Relaxed structures from a DFT study of the reaction N(CH3)2* → CH3NCH2* + H* on Si-terminated NbSi2(10-12) precovered with 5.9 N per nm²

They can include metastable forms and reference structures, such as a clean host or a free molecule. Learned potentials proposed many of the starting structures, and made any amorphous part.

A slab (N9Nb27Si60), relaxed in rev-vdW-DF2 with the first 45 atoms held:
96
Lattice="14.3393 0 0 -4.658 10.7008 0 0 0 25" pbc="T T F"
Si 10.837 1.617 6
Si 6.56 2.243 6.037
Si -0.275 5.184 6
Si 9.787 5.81 6.037
Si 2.952 8.751 6
Si -1.325 9.377 6.037
Si 13.782 0.504 6.487
Si 2.67 4.071 6.487
Si 5.897 7.638 6.487
Nb 8.364 0.541 6.881
Si 4.105 1.081 6.863
Nb 11.592 4.108 6.881
Si 7.332 4.648 6.863
Nb 0.479 7.674 6.881
Si 10.559 8.215 6.863
Nb 0.284 2.986 7.313
Nb 3.511 6.553 7.313
Nb 6.738 10.12 7.313
Nb 1.702 0.082 7.744
Nb 4.929 3.648 7.744
Nb 8.156 7.215 7.744
Si 9.119 3.031 7.763
Si -1.993 6.598 7.763
Si 1.234 10.165 7.763
Si 12.238 1.901 8.138
Si 1.126 5.468 8.138
Si 4.353 9.035 8.138
Si 6.803 2.023 8.588
Si 2.526 2.649 8.626
Si 10.03 5.59 8.588
Si 5.753 6.216 8.626
Si -1.082 9.157 8.588
Si 8.981 9.783 8.626
Si 9.748 0.911 9.076
Si -1.364 4.478 9.076
Si 1.863 8.045 9.076
Nb 4.331 0.947 9.47
Si 0.071 1.487 9.451
Nb 7.558 4.514 9.47
Si 3.298 5.054 9.451
Nb 10.785 8.081 9.47
Si 6.525 8.621 9.451
Nb 10.589 3.393 9.901
Nb -0.523 6.96 9.901
Nb 2.704 10.526 9.901
Nb 11.976 0.467 10.286
Si 5.103 3.477 10.324
Si 8.336 7.004 10.308
Nb 4.098 7.625 10.29
Si -2.756 10.599 10.332
Nb 0.905 4.051 10.357
Si 8.23 2.279 10.72
Si 11.436 5.836 10.721
Si 0.35 9.381 10.673
Si 12.81 3.003 11.22
Si 5.959 6.002 11.183
Si 1.699 6.621 11.177
Si 9.231 9.612 11.153
Si 4.917 10.134 11.202
Si 2.78 2.442 11.256
Si 5.84 1.388 11.536
Si 8.998 4.872 11.677
Si -2.188 8.393 11.662
Nb 0.344 1.336 12.047
Nb 3.526 4.975 12.037
Nb 6.794 8.436 12.002
Si 10.363 1.951 12.136
Si -0.735 5.443 12.127
Si 2.498 9.142 12.138
Nb 6.625 3.79 12.495
Nb 9.699 7.4 12.48
Nb 3.325 0.173 12.694
Si 11.778 0.165 12.888
Nb 7.932 0.903 12.93
Nb 11.241 4.366 12.909
Si 3.978 7.403 12.868
Nb 0.007 8.084 12.879
Si 1.082 4.036 13.039
Si 4.324 2.845 13.227
N 1.586 0.096 13.425
N 7.988 7.383 13.451
Si -2.238 6.755 13.609
Si 6.574 6.412 13.748
Si 9.819 9.907 13.688
N 13.242 0.61 13.761
N 0.439 2.689 13.803
Si 1.942 6.546 13.772
N 5.409 7.937 13.765
Si 5.16 9.781 13.783
Si 13.089 2.481 13.94
Si 9.087 3.514 13.899
N 2.285 4.861 13.917
N -0.004 9.718 13.927
N 7.581 2.708 14.002
Si 5.622 0.426 14.188
N 4.249 1.515 14.259
